Computed values

Calculations on C4H12Sb10S8 (P-1) (external pressure of 2 GPa) with HSE06+D3 (remark: doubtful: the cell isn't fully relaxed) yield a calculated band gap of 1.27 eV.
Calculations on Cu2AlBS4 (C2) with revTPSS yield a calculated band gap of 1.87 eV.
With rev-vdW-DF2, we obtain for HfTi2Se6 (P-31c) a calculated band gap of 0.00 eV.
With rVV10, we obtain for GeH3BrClF (Pnma) a volume of 18.8 Å³/atom.
With PBEsol+DMFT, we obtain for Ru3Sn4 (R-3m) a largest lasting moment of a d shell in the paramagnet of 0.104 μB, a largest instantaneous moment of a d shell of 1.437 μB and a mass enhancement of the quasiparticles of 1.145.
Calculations on MgFePd6 (P4/mmm) with r2SCAN (remark: doubtful: it includes the strain energy of another functional's geometry) yield a formation energy of -0.31 eV/atom.
Calculations on FeSn2 (Fddd) (spins alternating (010) planes) with HSE06 yield a calculated band gap of 0.00 eV.
With r2SCAN, we obtain for CuSnBi (R-3m) (external pressure of 1.5 GPa) a lattice constant a of 4.418 Å, a lattice constant c of 25.43 Å, a density of 9.066 g/cm³, a mean distance to the nearest neighbour of 2.733 Å, a shortest distance from Sn to its first shell of neighbours of 2.680 Å and a longest distance from Sn to its first shell of neighbours of 2.800 Å.